Computed values

| crystal | space group | method | enthalpy of formation [eV per atom] |
|---|---|---|---|
| AuSbP2F12 | Cmce, #64 | HSE06+D3 | -2.3 |